Calculated properties

bulk BP (F-43m) in which C substitutes for 3.12% of the P (N_C = 1.3×10²¹ cm⁻³), periodic charge-neutral doping, pristine r2SCAN lattice constants, SOC not included / TASK on r²SCAN geometries (remark: not checked against measurements) / dopant scattering strength for holes 0.43 eV from the band edge at scattering vector 0.69 Å⁻¹, as rms matrix element times cell volume 25 eV Å³
InSb (F-43m) with Hg on 3.12% of the In sites (4.5×10²⁰ cm⁻³), periodic array of neutral dopants, at the undoped r2SCAN+rVV10 lattice, no spin-orbit coupling / TASK on r²SCAN geometries (remark: not checked against measurements) / dopant scattering strength for holes 0.25 eV from the band edge at scattering vector 0.48 Å⁻¹, as rms matrix element times cell volume 84 eV Å³